Formula	Case	Method	Result
aqueous [Pt(NH3)2(OH)(H2O)]⁺	square planar, singlet	ωB97M-V/SMD//B3LYP-D4 with no outer waters	ε_HOMO -9.272 eV; LUMO eigenvalue (state may have diffuse character) 0.742 eV; Gibbs energy of solvation in a continuum solvent -324.2 kJ/mol; magnitude of the dipole moment with the center of mass as origin 9.13 D
aqueous [CdF2(H2O)4] complex	distorted octahedral, singlet	ωB97M-V/SMD//B3LYP-D4 with no outer waters	ε_HOMO -11.049 eV; LUMO eigenvalue (state may have diffuse character) 0.428 eV; Gibbs energy of solvation in a continuum solvent -217.3 kJ/mol; electric dipole moment (μ) 14.34 D
[SnF5(OH)]²⁻ dissolved in water	octahedral, singlet	ωB97M-V/SMD//B3LYP-D4 with no outer waters	ε_HOMO -10.761 eV; LUMO eigenvalue (state may have diffuse character) 0.548 eV; Gibbs energy of solvation in a continuum solvent -845.0 kJ/mol; magnitude of the dipole moment with the center of mass as origin 2.64 D
[Sn(H3SiO4)(H2O)4]⁺ dissolved in water	roughly square pyramidal, singlet, ligand bound by 1 O, protonated at O ×3; ligand, in any protonation state: silicate	ωB97M-V/SMD//B3LYP-D4 with no outer waters	ε_HOMO -9.800 eV; LUMO eigenvalue (state may have diffuse character) 0.534 eV; Gibbs energy of solvation in a continuum solvent -366.3 kJ/mol; magnitude of the dipole moment with the center of mass as origin 13.26 D
[TiO(C2H5NO2)(H2O)4]²⁺(aq)	distorted octahedral, singlet, ligand bound by 1 carboxyl O, protonated at amine N; ligand, in any protonation state: glycinate	ωB97M-V/SMD//B3LYP-D4 with no outer waters	ε_HOMO -10.904 eV; LUMO eigenvalue (state may have diffuse character) 0.135 eV; Gibbs energy of solvation in a continuum solvent -1004.1 kJ/mol; magnitude of the dipole moment with the center of mass as origin 21.72 D
[Fe(C4H5O6)(H2O)4]²⁺(aq)	octahedral, sextet, ligand bound by 1 alcohol OH and 1 carboxyl O, protonated at alcohol O, carboxyl O and coordinated alcohol O; ligand, in any protonation state: L-tartrate	ωB97M-V/SMD//B3LYP-D4 with no outer waters	ε_HOMO -10.714 eV; LUMO eigenvalue (state may have diffuse character) -2.210 eV; Gibbs energy of solvation in a continuum solvent -1043.1 kJ/mol; magnitude of the dipole moment with the center of mass as origin 24.09 D
aqueous [HfBr(OH)3(H2O)2]	distorted octahedral, singlet	ωB97M-V/SMD//B3LYP-D4 with no outer waters	ε_HOMO -9.731 eV; LUMO eigenvalue (state may have diffuse character) 0.518 eV; Gibbs energy of solvation in a continuum solvent -176.8 kJ/mol; electric dipole moment (μ) 13.19 D
aqueous [Ti(C4H5NO4)(OH)2(H2O)] complex	distorted octahedral, singlet, ligand bound by 1 amine N and 2 carboxyl O; ligand, in any protonation state: iminodiacetate	ωB97M-V/SMD//B3LYP-D4 with no outer waters	ε_HOMO -10.278 eV; LUMO eigenvalue (state may have diffuse character) 0.121 eV; Gibbs energy of solvation in a continuum solvent -187.5 kJ/mol; electric dipole moment (μ) 16.22 D
[In(C3H4N2)(H2O)5]3+ (solvent: water)	octahedral, singlet, ligand bound by 1 ring N, protonated at ring N; ligand, in any protonation state: imidazole	ωB97M-V/SMD//B3LYP-D4 with no outer waters	ε_HOMO -9.689 eV; LUMO eigenvalue (state may have diffuse character) -0.106 eV; Gibbs energy of solvation in a continuum solvent -1784.7 kJ/mol; magnitude of the dipole moment with the center of mass as origin 8.81 D
aqueous [Cd(C6H5N3)(H2O)5]²⁺	octahedral, singlet, ligand bound by 1 ring N, protonated at ring N; ligand, in any protonation state: benzotriazole	ωB97M-V/SMD//B3LYP-D4 with no outer waters	ε_HOMO -9.333 eV; LUMO eigenvalue (state may have diffuse character) 0.187 eV; Gibbs energy of solvation in a continuum solvent -792.9 kJ/mol; magnitude of the dipole moment with the center of mass as origin 10.42 D
[Al(C2H3O2)(H2O)5]²⁺(aq)	octahedral, singlet, ligand bound by 1 carboxyl O; ligand, in any protonation state: acetate	ωB97M-V/SMD//B3LYP-D4 with no outer waters	ε_HOMO -10.864 eV; LUMO eigenvalue (state may have diffuse character) 0.312 eV; Gibbs energy of solvation in a continuum solvent -943.8 kJ/mol; magnitude of the dipole moment with the center of mass as origin 13.37 D
aqueous [Hf(CH4N2O)(OH)4(H2O)] complex	octahedral, singlet, ligand bound by 1 carbonyl O; ligand, in any protonation state: urea	ωB97M-V/SMD//B3LYP-D4 with no outer waters	ε_HOMO -10.253 eV; LUMO eigenvalue (state may have diffuse character) 0.673 eV; Gibbs energy of solvation in a continuum solvent -186.1 kJ/mol; electric dipole moment (μ) 14.86 D